Within PBEsol, wurtzite AlN with Y on 4.17% of the cation sites (stress-free, one quasi-random Al46Y2N48 cell, single domain) (remark: not checked against measurements) is found to have an e33 of 1.67 C/m2, an e31 of -0.66 C/m2, an e15 of -0.37 C/m2 and a substrate-clamped piezoelectric coefficient (e31,f) of -1.23 C/m2.
Within scalar-relativistic r2SCAN, an isolated system of one neutral zirconium atom and one neutral technetium atom (lowest electronic state found, unrestricted calculation) is found to have a ⟨S**2⟩ at r = 0.7 Å of 0.76, a ⟨S**2⟩ at r = 0.8 Å of 0.76, a ⟨S**2⟩ at r = 0.9 Å of 0.76, a ⟨S**2⟩ at r = 1 Å of 0.75, a ⟨S**2⟩ at r = 1.1 Å of 0.75 and a ⟨S**2⟩ at r = 1.2 Å of 0.75.
surface-bound SiClF2 on silicon-terminated tetragonal MoSi2(112) was studied in RPBE//rev-vdW-DF2 (remark: the same calculation in rev-vdW-DF2 missed its lab check; some starts fell apart, so it may be short-lived), where its formation energy (gas-phase reference states: HF, SiH4, HCl, H2) equals -3.48 eV.
Within r²SCAN, the C54 TiSi2(001) / 7.7 O atoms per nm² / bcc Mo(110) junction (listed from the bottom up, matched at 4:11 surface cells, strained by up to 2%, each crystal's close-packed rows turned from the last one's by 13°, with a the shortest axis and c the longest) (remark: an idealized interface; a lower structure may exist) is found to have an average Bader charge per O atom in the interlayer of -1.47 e, a closest O-Si approach of 1.67 Å, a closest O-Ti approach of 1.91 Å and a closest O-Mo approach of 3.21 Å.
Within r2SCAN+rVV10//rev-vdW-DF2, CHCHCHC adsorbate on Al3Ti(110), Al-terminated (remark: the same calculation in rev-vdW-DF2 missed its lab check) is found to have a ΔEf [CH4(g)/H2(g) reference] of 5.16 eV.
Within RPBE, diffusion of the Al vacancy along the coincidence interface of Al3Sc(111) with N-terminated WC-type TaN(0001) (1:4 lattice match, 0° rotation, strains of -1.6% and -1.6% in TaN) (remark: the same calculation in r2SCAN missed its lab check; an idealized interface) is found to have a ΔE_seg (reference: same defect in bulk Al3Sc, negative = segregation favored) of -0.81 eV.
Mo(CO)2(NO)(ads) → Mo(CO)2(ads) + NO(ads) on Mo(321) was studied in harmonic transition-state theory on optB88-vdW//rev-vdW-DF2 (remark: the same calculation in rev-vdW-DF2 missed its lab check on barriers; the saddle has no imaginary mode on a rigid slab), where its log10(kf/s⁻¹) at 200 °C equals 5.3, its log10(kf/s⁻¹) at 300 °C equals 6.6, its log10(kf/s⁻¹) at 400 °C equals 7.5 and its 300 °C reverse rate constant per site at unit coverages, log10(k/s⁻¹) equals 6.7.
Within r2SCAN+rVV10, the reaction O-H* + Zr(NMe2)4 → O-Zr(NMe2)3* + HNMe2 (first ligand exchange) on hydroxylated monoclinic ZrO2(001), with 7.5 bridging OH per nm² (1.07 nm² cell) (remark: not checked against measurements; includes a rearrangement after desorption; other bonds change too) is found to have an E_des of the gaseous product of 0.05 eV.
Pca2₁ Hf0.5Zr0.5O2:N (6.25% anion-site substitution, 3.12% of O sites vacant for charge compensation) (relaxed lattice parameters and positions (zero stress), one Hf16Zr16O58N4 SQS, no configurational averaging) was studied in r2SCAN+rVV10, where its direction-averaged clamped-strain static permittivity equals 28.0, its long-axis (a) static dielectric constant, strain-clamped equals 21.3, its low-frequency dielectric constant along [010], clamped cell equals 27.1 and its static dielectric constant parallel to the polarization axis c at constant strain equals 35.6.
Within harmonic transition-state theory on RPBE//rev-vdW-DF2, CH3NC* → CH2NC* + H* on Ru/Si-terminated RuSi(110) with the CsCl structure is found to have a log10(kf/s⁻¹) at 200 °C of -8.4, a log10(kf/s⁻¹) at 300 °C of -5.2, a log10(kf/s⁻¹) at 400 °C of -2.9 and a 300 °C reverse rate constant per site at unit coverages, log10(k/s⁻¹) of 7.0.
a free-standing (11-20) film of 7 cation layers cut from α (corundum, R-3c) Ga2O3 (indexed on a 5.0 × 5.0 × 13.4 Å cell, bare) was studied in r2SCAN on r2SCAN+rVV10 geometries (remark: not checked against measurements), where its γ_surf (mean of both faces) equals 1.6 J m-2, its energy relative to the bulk β (C2/m) phase equals 309.6 meV per cation, its energy of the crystal that it was cut from relative to the bulk β (C2/m) phase equals 28.6 meV per cation and its abs(E_vac(top face) − E_vac(bottom face)) equals 0.00 eV.
Within r²SCAN, F migration by the interstitial mechanism in Ni3Si in Pm-3m (remark: not checked against measurements) is found to have an activation barrier for 3D migration neglecting zero-point vibrational energy of 1.04 eV and an activation barrier for 3D migration including zero-point vibrational energy of 1.01 eV.
Within HSE06 ΔSCF on r2SCAN+rVV10 geometries, a C atom (in C5H7O2; bonded to H and 2 C) of reacted acetylacetone (enol) (split into C5H7O2 (on In) and H (on O)) on bare bixbyite In2O3(111) (coverage 0.56 per nm²) (remark: other products may be lower) is found to have a C 1s binding energy (referenced to the vacuum level of the adsorbate-free surface, calibrated to one measured line) of 289.57 eV.
Within CCSD(T)//PBE0-D3(BJ), the gas-phase reaction Sn(OH)2 → Sn(OH) + OH (remark: not checked against measurements) is found to have a bond dissociation enthalpy (BDE) at 298 K of 400.8 kJ mol⁻¹.
Within HSE06 at r2SCAN's lattice, C on O's site next to N on O's site in α-quartz SiO2 in P3221 (charge +1, C1 symmetry) is found to have a bond length r(C–N) in the defect centre of 1.323 Å.
An O atom (bonded to 2 In and 1 Ga at 1.85 to 2.21 Å) in amorphous InGaZnO4 (cooled at 3 K/ps) (defect-free, quenched sample 8) was studied in r2SCAN with semicore states (remark: such values missed their lab check; a learned potential made the glass), where its NQCC C_Q for ¹⁷O equals 5.72 MHz.
Within r2SCAN+rVV10, SnCl4 on bare C54-phase TiSi2(001) (coverage 0.64 per nm², reacted: split into SnCl2 (on Si and Ti) and 2 × Cl (on Ti), 2 Sn-Cl bonds opened) (remark: not checked against measurements; the thin slab distorts; the surface is metastable, as it has a lower form; other products may be lower) is found to have a reactive adsorption energy E_ads vs. gas-phase adsorbate (more negative = stronger binding) of -6.63 eV.
the gas-phase dissociation ZnEt2(OH2)⁺ → ZnEt(OH2) + C2H5⁺ was studied in ωB97M-V//ωB97X-D3(BJ) (remark: not checked against measurements), where its E_diss at 0 K equals 3.35 eV.
An In atom (bonded to 5 O; to 6 O without the defect; 2.38 Å from the defect) at an O vacancy (charge +2; the missing O was bonded to 2 In and 1 Ga; nearest metals Ga at 2.0 Å, Ga at 2.4 Å, In at 2.4 Å, In at 3.0 Å and Ga at 3.0 Å) in amorphous indium gallium zinc oxide with an atomic ratio of In:Ga:Zn = 1:3:2 was studied in LAK on r2SCAN geometries (remark: such values missed their lab check, which had only other elements; a learned potential made the glass; includes a lasting rearrangement of the glass), where its ¹¹⁵In nuclear quadrupole coupling constant (C_Q) equals -129 MHz.
Within r2SCAN+rVV10, the reaction PH3(g) → PH2* + H* (dissociative adsorption; PH2 goes to the Ga rest atom and H to the Ga adatom) at an adatom and the nearest rest atom (bare Ga and bare Ga) on clean (2×2)-reconstructed GaN(0001) with gallium adatoms (in-plane supercell area 1.05 nm²) (remark: not checked against measurements) is found to have an adsorption energy prior to reaction, negative for binding of -1.30 eV and a reaction energy from separated reactants to product of -1.66 eV.
An O atom (of a hydroxyl; neighbours In at 2.20 Å (which has 5 O), In at 2.32 Å (4 O), In at 2.33 Å (6 O); H at 1.021 Å; 1.02 Å from the defect) at interstitial H (charge -1; as a hydroxyl; nearest metals In at 2.5 Å, In at 2.7 Å, Ga at 2.8 Å, In at 2.8 Å and In at 2.9 Å) in amorphous indium gallium zinc oxide with an atomic ratio of In:Ga:Zn = 2:2:1 was studied in LAK ΔSCF on r2SCAN geometries (remark: a learned potential made the glass; metals trap two of the electrons, and in HSE06 such forms are almost never as stable as charge +1; without the cell's charged background, about 0.2 eV higher per unit of positive charge), where its EB(O 1s) − ⟨EB(O 1s, defect-free film)⟩ equals 0.86 eV.
the aqueous cleavage of the Zr-O bond of Zr(OH)3-OZr(OH)3 (a cluster model of ZrO2) by H2O2 (keeping its O-O bond) (3 further explicit waters, etchant at 1 mol/L, a path on which the metal first binds the new group) was studied in PBE0-D3(BJ)/SMD//B3LYP-D4 (remark: this method missed its lab check; the change with temperature is unreliable; the metal has fewer neighbors than in many solids, so may react far more easily than its film; the metal may hold too few waters; ωB97M-V's barriers on metals are below measured ones; forms with a further bridge, which can be much lower, were left out), where its log10 of the pseudo-first-order Eyring rate constant per bond in s⁻¹ at 80 °C and 1 mol/L etchant equals 3.7.
the ZnBr + Br⁺ + 2e⁻ channel in the electron ionization of gas-phase ZnBr2 was studied in PBE0-D3(BJ)//ωB97X-D3(BJ) (remark: not checked against measurements), where its thermochemical threshold at 0 K equals 15.53 eV.
the gas-phase reaction GeCl2(C2H4) → GeCl2 + C2H4 was studied in ωB97M-V//PBE0-D3(BJ) (remark: not checked against measurements; a ligand is only loosely held), where its bond dissociation enthalpy (BDE) at 298 K equals 23.4 kJ mol⁻¹, its G(products) − G(reactants) at 298 K and 1 bar equals -14 kJ mol⁻¹, its G(products) − G(reactants) at 500 K and 1 bar equals -40 kJ mol⁻¹ and its G(products) − G(reactants) at 700 K and 1 bar equals -66 kJ mol⁻¹.